DFT results

[r²SCAN+rVV10] bare Mo(110) slab, inhibitor layer of ethanethiol (bound by EtSH → C2H5S* + ½ H2), A = 1.54 nm² per cell (remark: this method missed its lab check on layers' densities and losses): reaction energy per added molecule (from 0 to 0.7 per nm²) = -2.87 eV, reaction energy per added molecule (from 0.7 to 1.3 per nm²) = -2.81 eV, reaction energy per added molecule (from 1.3 to 2.6 per nm²) = -2.77 eV, reaction energy per added molecule (from 2.6 to 3.3 per nm²) = -2.63 eV, reaction energy per added molecule (from 3.3 to 4.6 per nm²) = -2.54 eV, reaction energy per added molecule (from 4.6 to 5.2 per nm²) = -2.11 eV
[BEEF-vdW on rev-vdW-DF2 geometries] unmodified copper (111), ordered monolayer of the phosphonic acid C18H39O3P (R-PO(OH)2 → RPO3H* + ½ H2, R = octadecyl) (remark: not checked against measurements; a small difference, which magnifies errors): reaction energy per added molecule (on going from 3.64 to 4.55 per nm², negative if favourable) = -1.5 eV, reaction energy per added molecule (on going from 4.55 to 5.21 per nm², negative if favourable) = -1.1 eV
[rev-vdW-DF2] bare monoclinic HfO2(-111), ordered monolayer of the phosphonic acid C12H11O3P (R-PO(OH)2 → RPO3H* + H*, R = biphenyl-4-yl, H* on a surface anion) (remark: not checked against measurements; a small difference, which magnifies errors; at one density or more, a proton has passed between the heads, so the equation gives their average form): reaction energy per added molecule (on going from 2.29 to 4.58 per nm², negative if favourable) = -2.4 eV
[optB88-vdW on rev-vdW-DF2 geometries] α-cristobalite SiO2(101) slab with a single-silanol surface coverage of 4.9 per nm², ordered monolayer of the silanetriol C8H20O3Si (O-H* + R-Si(OH)3 → O-Si(OH)2R* + H2O, R = octyl) (remark: not checked against measurements; the silanes aren't cross-linked; a small difference, which magnifies errors): reaction energy per added molecule (on going from 2.45 to 4.90 per nm², negative if favourable) = -1.5 eV
[optB88-vdW on rev-vdW-DF2 geometries] hydroxylated (0001) surface of α-Al2O3 with a bridging OH coverage of 15.3 per nm², ordered monolayer of the silanetriol C4H12O3Si (O-H* + R-Si(OH)3 → O-Si(OH)2R* + H2O, R = butyl) (remark: not checked against measurements; the silanes aren't cross-linked; a small difference, which magnifies errors): reaction energy per added molecule (on going from 3.41 to 5.11 per nm², negative if favourable) = 0.4 eV
[r²SCAN+rVV10 on rev-vdW-DF2 geometries] unmodified tungsten (110), ordered monolayer of the thiol C8H18S (R-SH → RS* + ½ H2, R = octyl) (remark: not checked against measurements; a small difference, which magnifies errors): reaction energy per added molecule (on going from 3.54 to 4.04 per nm², negative if favourable) = -3.1 eV, reaction energy per added molecule (on going from 4.04 to 4.72 per nm², negative if favourable) = -3.0 eV